Computed values

| formula | space group | case | method | conduction band minimum below the vacuum level [eV] |
|---|---|---|---|---|
| HgZnTe2(100) slab | Pna21 | slab thickness = 7.7 Å | r2SCAN meta-GGA | 3.87 |